1. alpha-gallium nitride, nearest-neighbor F_N–B_Ga pair, charge +2, Cs symmetry, local vibrational mode: the 2nd highest of 9: RPBE at r²SCAN's lattice harmonic wavenumber 943 cm-1